{"formula": "Pt4Cu3", "sg": "C2/m", "xc": "r²SCAN", "volume-normalised absorption cross-section of a small spherical particle in water over 400–700 nm [μm²/μm³]": 15, "volume-normalised absorption cross-section of a small spherical particle in water over 700–1350 nm [μm²/μm³]": 2.8}
{"formula": "Ra2PaTiO6", "sg": "Fm-3m", "xc": "r²SCAN", "shortest Ti–O distance [Å]": 2.09, "shortest Pa–O distance [Å]": 2.19, "shortest Ra–O distance [Å]": 3.02}
{"formula": "YCuS2", "sg": "P2_12_12_1", "xc": "r²SCAN", "mh* (∥ b) [m₀]": 0.95, "hole effective mass along the a axis [m₀]": 1.3, "hole effective mass along [001] [m₀]": 3.9}
{"formula": "La2TiAu3Ge4", "sg": "P-4m2", "xc": "r²SCAN", "EFG tensor eigenvalue Vzz for La [×10²¹ V/m²]": 4.07, "quadrupole asymmetry parameter for lanthanum": 0.86, "magnitude of CQ(La) [MHz]": 20.3, "highest NQR transition frequency for La [MHz]": 4.00, "EFG tensor eigenvalue Vzz for Ti [×10²¹ V/m²]": -2.97, "quadrupole asymmetry parameter for titanium": 0.00}